Simulation summary

We ran r²SCAN+D3(BJ) on C10H6Al2F4N4 (C2/m) and found that its E_f is -0.63 eV/atom.

When BaAu2HfS4 (I222) is calculated with MS0 (remark: doubtful: it includes the strain energy of another functional's geometry), the E_f is -1.20 eV/atom.